DFT results

GGA-PBEsol predicts that a Sb-for-Sn substitution in rhombohedral ScFe2SnO6 [R3] (1 in every 4 substituted) has a substitution energy E_sub of 1.03 eV.